DFT results

r²SCAN predicts that Zr₂VCN₂ in P3m1 has an average DOS within approximately ±0.4 eV of the Fermi level of 0.416 states/eV per atom.
r²SCAN gives Ta₄Ni₃PtSi₄ in P4̄3m an average DOS within approximately ±0.4 eV of the Fermi level of 0.771 states/eV per atom and a mixing energy relative to TaPtSi and TaNiSi in the F4̄3m structure of -6.247 meV/atom.
LDA predicts that Nb₂Pt₃ in C2/m has an average DOS within approximately ±0.4 eV of the Fermi level of 0.644 states/eV per atom.
SG4 gives a neutral vacancy on the Nb sublattice (site 2 of 7) in TaNb₇As₂P₆ in Cm (32-atom simulation cell) an average DOS within approximately ±0.4 eV of the Fermi level of 0.461 states/eV per atom.
HSE06 predicts that Al substituting for Co in Sc4IrCo2 in R-3m (1 in 8) has an average DOS within approximately ±0.4 eV of the Fermi level of 0.464 states/eV per atom.
HSE06 predicts that a neutral N interstitial in Y2IrGa in P4/mmm (32-atom cell) has an average DOS within approximately ±0.4 eV of the Fermi level of 0.385 states/eV per atom.
LDA+SOC gives a neutral Ga antisite on the Mg site (next to 8 Au) in Mg₅Au₆Ga in C2/m (24-atom simulation cell) (remark: doubtful) an average DOS within approximately ±0.4 eV of the Fermi level of 0.321 states/eV per atom.
MGGAC gives ScHf₃Al₈ in P3m1 an average DOS within approximately ±0.4 eV of the Fermi level of 0.351 states/eV per atom.
LDA gives a substitutional Hg impurity at the Au site in Au₃Ag₃Al₂ in P6̄2m (1 out of 9) an average DOS within approximately ±0.4 eV of the Fermi level of 0.231 states/eV per atom.
HSE03 predicts that a substitutional S impurity at the N site (site 2 of 6) in Hf₆ZrCN₆ in Cm (1 out of 18) has an average DOS within approximately ±0.4 eV of the Fermi level of 0.253 states/eV per atom.
r2SCAN-L gives Ge substituting for Mo (6-fold site) in Mo3B2 in P4/mbm (16.7% Ge) an average DOS within approximately ±0.4 eV of the Fermi level of 0.493 states/eV per atom.
HSE12s predicts that a substitutional Zn impurity at the Sn site (next to 6 Pd and 3 Pt) in PdPtSn in P6̄2m (1 out of 9) has an average DOS within approximately ±0.4 eV of the Fermi level of 0.258 states/eV per atom.
LDA predicts that Zr2TiSi2 in P4/mbm has an average DOS within approximately ±0.4 eV of the Fermi level of 0.862 states/eV per atom.
HSE06 predicts that a substitutional Sb impurity at the Sn site in NiAs-type SnCu (1 out of 16) has an average DOS within approximately ±0.4 eV of the Fermi level of 0.274 states/eV per atom.
v2-sregTM gives a neutral vacancy on the Rh sublattice (next to 8 Ir and 4 Rh) in Ir₅Rh₃ in Cmmm (32-atom simulation cell) an average DOS within approximately ±0.4 eV of the Fermi level of 1.089 states/eV per atom.
mBEEF gives a neutral As antisite on the P site in Y₈As₄P₃S in R3̄m (32-atom simulation cell) an average DOS within approximately ±0.4 eV of the Fermi level of 0.161 states/eV per atom.
HSE06 gives a substitutional Zn impurity at the Pd site (next to 4 Hf and 8 Pd) in HfPd₆Al in P4/mmm (1 out of 24) an average DOS within approximately ±0.4 eV of the Fermi level of 0.109 states/eV per atom.
PBEsol gives a substitutional Cu impurity at the Co site (next to 6 Co and 6 Pd) in Co₂Pd₃Ni₂ in R3m (dopant: Cu, 25%) an average DOS within approximately ±0.4 eV of the Fermi level of 1.206 states/eV per atom, a spin polarisation in the vicinity of the Fermi level of -55.61 %, a total spin magnetic moment of the cell of 9.557 Bohr magnetons and a largest local magnetic moment (spin contribution) of 1.955 Bohr magnetons.
MS1 predicts that L12 Pt3In in Pm-3m has an average DOS within approximately ±0.4 eV of the Fermi level of 0.659 states/eV per atom.
HSE06 gives a neutral Ta antisite on the Al site in TiTa₅Al₂C₄ in P3̄m1 (48-atom simulation cell) an average DOS within approximately ±0.4 eV of the Fermi level of 0.224 states/eV per atom.
r²SCAN predicts that a neutral vacancy on the Cr sublattice in Nb₂Cr₃Si in R3̄m (24-atom simulation cell) has an average DOS within approximately ±0.4 eV of the Fermi level of 0.731 states/eV per atom.
LDA gives Sn substituting for Al (5-fold site) in Ca2Pt4Al3Si in P-4m2 (1 in 12) an average DOS within approximately ±0.4 eV of the Fermi level of 0.486 states/eV per atom.
GFN1-xTB (tight binding) predicts that Ga substituting for Si (site 4 of 8) in Si8CGe7 in Pm (12.5% Ga) has an average DOS within approximately ±0.4 eV of the Fermi level of 0.286 states/eV per atom.
r2SCAN+rVV10+SOC gives orthorhombic PdSi an average DOS within approximately ±0.4 eV of the Fermi level of 0.263 states/eV per atom.